We ran rev-vdW-DF2 on subsurface S interstitial in Cu(100) (1.7 S atoms/nm², most stable site 2.15 to 4.3 Å deep) and found that its ν_min(S) (lowest of 3 modes, fixed host) is 326 cm⁻¹, its S local vibrational mode (LVM) frequency, middle of three, host frozen is 329 cm⁻¹ and its highest of the three vibrational frequencies of S (host atoms fixed) is 350 cm⁻¹.